Within r²SCAN, InCuSn8 [C222] is found to have a density of states within about 0.2 eV of the Fermi level of 0.462 states/eV per atom. Within HSE06, NiMoO$_{3}$ [R$\bar{3}$] is found to have a density of states within about 0.2 eV of the Fermi level of 0.215 states/eV per atom, a spin polarisation near the Fermi level of 96.40 % and a largest spin moment on one atom of 1.645 μB. Within PBEsol, Co2InAg3Ru4 [Amm2] (on the lattice of Co2InAg3Cu4) is found to have a density of states within about 0.2 eV of the Fermi level of 1.122 states/eV per atom, a spin polarisation near the Fermi level of -16.79 % and a largest spin moment on one atom of 0.706 μB. Within vdW-DF3-opt1, Nb2AuAl [I4/mmm] is found to have a density of states within about 0.2 eV of the Fermi level of 0.731 states/eV per atom and a mean Fermi velocity of 4.100 10⁵ m/s. NbRuCo [P63/mmc] was studied in AM05, where its density of states within about 0.2 eV of the Fermi level equals 0.736 states/eV per atom. Mn$_{2}$FeCoNi$_{2}$ [P3m1] was studied in SOGGA, where its density of states within about 0.2 eV of the Fermi level equals 1.154 states/eV per atom, its spin polarisation near the Fermi level equals -53.17 % and its largest spin moment on one atom equals 3.279 μB. Ta$_{2}$CrMn [Fm$\bar{3}$m] was studied in WC, where its density of states within about 0.2 eV of the Fermi level equals 0.770 states/eV per atom and its mean Fermi velocity equals 3.928 10⁵ m/s. Within r²SCAN, Ti$_{2}$Ni$_{2}$In [P4/mbm] is found to have a density of states within about 0.2 eV of the Fermi level of 0.551 states/eV per atom.